{"compound": "AlGa2P2As", "space_group": "P3m1, no. 156", "system": "arsenic-site silicon, substitution level 1/4", "method": "r²SCAN0", "remark": "doubtful", "computed widest gap near the Fermi level [eV]": 1.552, "net spin moment of the cell [μB]": 0.000, "largest spin moment on one atom [μB]": 0.000}
{"compound": "InPt2As (100) surface", "space_group": "Pmn21, no. 31", "system": "3.7 Å slab", "method": "PET-OMAD-S (machine-learned potential)", "surface energy [J/m2]": 0.87}
{"compound": "Zn2MgSe3", "space_group": "Imm2, no. 44", "method": "r2SCAN", "volume [Å³/atom]": 23.9}
{"compound": "ScCoTe", "space_group": "F-43m", "system": "(110) surface, 8.6 Å film", "method": "PBEsol", "remark": "doubtful: it includes the strain energy of another functional's geometry", "surface energy [J/m2]": 1.37}
{"compound": "filled skutterudite Fe4LaSb12", "system": "iron-site cobalt, 25% Co doping", "method": "PBE", "remark": "doubtful: the average over energy may be far from the value at the Fermi level itself, and can even change the other way", "density of states within about 0.4 eV of the Fermi level [states/eV per atom]": 0.237}
{"compound": "Ta6CN2", "space_group": "P312, no. 149", "system": "neutral vacancy on the nitrogen sublattice (site 1 of 2), supercell size: 27 atoms, reference: pure elements", "method": "r2SCAN", "defect formation energy [eV]": 3.99}
{"compound": "WReO6", "space_group": "Cmmm", "system": "neutral O vacancy (site 6 of 6), 24-atom cell", "method": "PBEsol", "density of states within about 0.4 eV of the Fermi level [states/eV per atom]": 0.273}
{"compound": "GeHf2SnSi2N8", "space_group": "Pm", "method": "PET-OMat-S (machine-learned potential)", "energy of formation [eV/atom]": -0.79}